Calculations on wurtzite InAs in P63mc with derived from the RPA on a second structure type (on r²SCAN's orbitals) yield an unsigned energy difference vs. the rock salt polymorph (RPA) of 201 meV per atom.

With derived from the RPA on a second structure type (on r²SCAN's orbitals), we obtain for hexagonal cadmium telluride an unsigned energy difference vs. the rock salt polymorph (RPA) of 160 meV per atom.

Calculations on wurtzite AlN in P63mc with derived from the RPA on a second structure type (on r²SCAN's orbitals) yield an unsigned energy difference vs. the rock salt polymorph (RPA) of 149 meV per atom.